Simulation summary

Compound & Space group & Method & Remark & net spin moment [μB per atom] \\
\hline
InZrN & P3m1 & r²SCAN & - & 0.00 \\
F2 N1 Ru1 & P-1, triclinic & r²SCAN+rVV10 & - & 0.00 \\
O5 Ru1 Si1 & P1, triclinic & r²SCAN+rVV10 & - & 0.07 \\
Zn3BN3 & P63/mmc & r²SCAN & - & 0.00 \\
Bi2 Cs1 Na2 Y1 & Pbcm, orthorhombic & r²SCAN & - & 0.00 \\
Ba3 Nb2 O12 Tc2 & Pn-3m, cubic & HSE & - & 0.00 \\
In3 Sc1 Se6 & Pm, monoclinic & r²SCAN+rVV10 & - & 0.00 \\
ZnBeS2 & Pmn21 & r²SCAN+rVV10 & - & 0.00 \\
In1 O6 Rh1 V1 & P-1, triclinic & r²SCAN & the magnetic order is undecided & 0.07 \\
Al1 Sb3 Zn3 & C2/m, monoclinic & r²SCAN+rVV10 & - & 0.00 \\
Ga2 La1 P3 & I-4m2, tetragonal & r²SCAN+rVV10 & - & 0.00 \\
Cu1 Mn2 O5 Sr1 & P212121, orthorhombic & r²SCAN+U & - & 0.00 \\
lithium thulium oxide & I41/amd, tetragonal & r²SCAN & 4f moments left out & 0.00 \\
Ag4P3 & R-3 & r²SCAN+rVV10 & - & 0.00 \\
F7 Fe1 Ge1 & P21/m, monoclinic & r²SCAN+U+rVV10 & - & 0.00 \\
La8 O24 Re1 Ti5 & R-3, rhombohedral & r²SCAN+U & - & 0.00 \\
BaCdAlF7 & Cmce & r²SCAN & - & 0.00 \\
Mn2 Na3 P3 & P21, monoclinic & r²SCAN & - & 0.00 \\
As4 K4 Mn2 Ti1 & I-42m, tetragonal & r²SCAN+rVV10 & - & 0.00 \\
La1 O2 Zn1 & C2/m, monoclinic & r²SCAN & - & 0.00 \\
Co1 Ni2 P1 Zr1 & F-43m, cubic & r²SCAN+rVV10 & - & 0.30 \\
Ag1 Ga1 O2 Sn1 & P-3, trigonal & r²SCAN+rVV10 & - & 0.00 \\
Hf1 O6 Th2 & P21/c, monoclinic & r²SCAN & - & 0.00 \\
Ir2 Li1 Mn4 Pt5 & P4/mmm, tetragonal & r²SCAN & - & 0.00 \\
Cu2FeAlSe4 & I-42m & r²SCAN & - & 0.00 \\
B2 lanthanum nitride & - & r²SCAN & - & 0.00 \\
Au1 Bi1 Ca1 & P63/mmc, hexagonal & r²SCAN+rVV10 & - & 0.00 \\
Cu2 Hg1 O4 Sn2 & P2/m, monoclinic & r²SCAN+rVV10 & - & 0.00 \\
tetragonal SrCuO2 & - & r²SCAN+U & - & 0.00 \\
Bi2 Ni1 S5 & C2/m, monoclinic & r²SCAN+rVV10 & - & 0.00 \\
Li2CdSiTe4 & I-4 & r²SCAN+rVV10 & - & 0.00 \\
Ga2 O5 Si1 & P321, trigonal & r²SCAN & - & 0.00 \\